Calculated properties

A (100) slab of cubic intermetallic KLi$_2$Bi [No. 225] was studied in HSE06, with the vacuum from r2SCAN+rVV10, where its HSE06 ionization potential of the most stable surface equals 2.30 eV and its electron affinity χ calculated with HSE06 equals 0.49 eV.
A (001) slab of tetragonal LaOI [No. 129] was studied in HSE06, with the vacuum from r2SCAN+rVV10, where its HSE06 ionization potential of the most stable surface equals 6.94 eV and its electron affinity χ calculated with HSE06 equals 2.53 eV.
A (110) slab of cubic thallium niobium sulfide (Tl$_3$NbS$_4$) [No. 217] was studied in HSE06, with the vacuum from r2SCAN+rVV10, where its HSE06 ionization potential of the most stable surface equals 5.80 eV and its electron affinity χ calculated with HSE06 equals 2.67 eV.
Within HSE06, with the vacuum from r2SCAN+rVV10, a (0 0 1)-oriented RbLi2Bi surface [Pmmn] is found to have a HSE06 ionization potential of the most stable surface of 2.37 eV and an electron affinity χ calculated with HSE06 of 1.39 eV.
Within HSE06, with the vacuum from r2SCAN+rVV10, a (010) slab of monoclinic Ga$_2$Se$_3$ is found to have a HSE06 ionization potential of the most stable surface of 5.80 eV and an electron affinity χ calculated with HSE06 of 3.61 eV.
Within HSE06, with the vacuum from r2SCAN+rVV10, a (001) slab of orthorhombic SrInS$_2$F [No. 59] is found to have a HSE06 ionization potential of the most stable surface of 6.82 eV and an electron affinity χ calculated with HSE06 of 5.04 eV.
Within HSE06, with the vacuum from r2SCAN+rVV10, the (100) surface of defect chalcopyrite HgGa2S4 [I-4] is found to have a HSE06 ionization potential of the most stable surface of 7.51 eV and an electron affinity χ calculated with HSE06 of 4.81 eV.
Within HSE06, with the vacuum from r2SCAN+rVV10, a (100) slab of monoclinic nickel palladium oxide (NiPdO$_4$) [No. 13] is found to have a HSE06 ionization potential of the most stable surface of 9.15 eV and an electron affinity χ calculated with HSE06 of 6.73 eV.
Within HSE06, with the vacuum from r2SCAN, a (100) slab of orthorhombic TlAlSiS$_4$ [No. 23] is found to have a HSE06 ionization potential of the most stable surface of 6.99 eV and an electron affinity χ calculated with HSE06 of 2.60 eV.
Within HSE06, with the vacuum from r2SCAN, a (51$\bar{2}$) slab of monoclinic copper gold scandium oxide (Cu$_4$AuSc$_5$O$_{10}$) [No. 12] is found to have a HSE06 ionization potential of the most stable surface of 5.45 eV and an electron affinity χ calculated with HSE06 of 1.96 eV.
Within HSE06, with the vacuum from r2SCAN+rVV10, a (0001) slab of hexagonal potassium lithium phosphide (K$_2$LiP) [No. 194] is found to have a HSE06 ionization potential of the most stable surface of 1.83 eV and an electron affinity χ calculated with HSE06 of 0.47 eV.
Within HSE06, with the vacuum from r2SCAN+rVV10, the (100) surface of LiNpO4 [Cmmm] is found to have a HSE06 ionization potential of the most stable surface of 8.23 eV and an electron affinity χ calculated with HSE06 of 5.56 eV.
The (100) surface of BaWS4 [I-4] was studied in HSE06, with the vacuum from r2SCAN+rVV10, where its HSE06 ionization potential of the most stable surface equals 6.69 eV and its electron affinity χ calculated with HSE06 equals 4.27 eV.
Within HSE06, with the vacuum from r2SCAN+rVV10, a (0001) slab of rhombohedral LaSeI [No. 166] is found to have a HSE06 ionization potential of the most stable surface of 6.42 eV and an electron affinity χ calculated with HSE06 of 3.16 eV.
Within HSE06, with the vacuum from r2SCAN+rVV10, the (010) surface of KNa5P2 [Immm] is found to have a HSE06 ionization potential of the most stable surface of 2.75 eV and an electron affinity χ calculated with HSE06 of 2.25 eV.
A (010) slab of orthorhombic indium gallium sulfide (InGaS$_3$) [No. 36] was studied in HSE06, with the vacuum from r2SCAN+rVV10, where its HSE06 ionization potential of the most stable surface equals 7.24 eV and its electron affinity χ calculated with HSE06 equals 4.37 eV.
Within HSE06, with the vacuum from r2SCAN+rVV10, a (110) slab of cubic thallium tantalum sulfide (Tl$_3$TaS$_4$) [No. 217] is found to have a HSE06 ionization potential of the most stable surface of 5.88 eV and an electron affinity χ calculated with HSE06 of 2.65 eV.
The (010) surface of K4Li2BiSb [Pmma] was studied in HSE06, with the vacuum from r2SCAN+rVV10, where its HSE06 ionization potential of the most stable surface equals 2.75 eV and its electron affinity χ calculated with HSE06 equals 1.41 eV.
A (001) slab of orthorhombic Pb$_2$LaO$_3$I [No. 51] was studied in HSE06, with the vacuum from r2SCAN+rVV10, where its HSE06 ionization potential of the most stable surface equals 4.74 eV and its electron affinity χ calculated with HSE06 equals 1.63 eV.
A (010) slab of monoclinic Ga$_2$S$_3$ [No. 9] was studied in HSE06, with the vacuum from r2SCAN+rVV10, where its HSE06 ionization potential of the most stable surface equals 6.63 eV and its electron affinity χ calculated with HSE06 equals 3.65 eV.
A (0001) slab of hexagonal cesium lutetium oxide (CsLuO$_2$) [No. 194] was studied in HSE06, with the vacuum from r2SCAN+rVV10, where its HSE06 ionization potential of the most stable surface equals 2.31 eV and its electron affinity χ calculated with HSE06 equals -1.71 eV.
A (110) slab of cubic thallium vanadium sulfide (Tl$_3$VS$_4$) [No. 217] was studied in HSE06, with the vacuum from r2SCAN+rVV10, where its HSE06 ionization potential of the most stable surface equals 5.84 eV and its electron affinity χ calculated with HSE06 equals 3.10 eV.
Within HSE06, with the vacuum from r2SCAN+rVV10, a (100) slab of tetragonal Mg$_2$GeSe$_4$ [No. 82] is found to have a HSE06 ionization potential of the most stable surface of 7.78 eV and an electron affinity χ calculated with HSE06 of 5.17 eV.